Calculated properties

- (40-1)-oriented HfCu2Se3 surface [C2/m]: r²SCAN surface formation energy 0.29 J m-2
- Fe5RuBe4Si6 [I4/mmm], (100) surface, no spin: r²SCAN surface formation energy 1.95 J m-2
- (111)-oriented ordered Ba2AuAs0.25P0.75 surface [Pm-3m]: r2SCAN+rVV10 surface formation energy 0.66 J m-2
- (011)-oriented RuVB4 surface [Pmmn]: r²SCAN surface formation energy 2.91 J m-2
- Mg11N [P-3m1], (0001) surface: r²SCAN surface formation energy 0.63 J m-2
- (100)-oriented WPdAg2S4 surface [P-42m]: r²SCAN (remark: may be polar) surface formation energy 0.44 J m-2
- (10-17)-oriented Y7LaSr8Te4S12 surface [R3m]: GGA-PBEsol surface formation energy 0.72 J m-2
- (10-11)-oriented SrGe4O9 surface [P321]: r²SCAN (remark: may be polar) surface formation energy 1.19 J m-2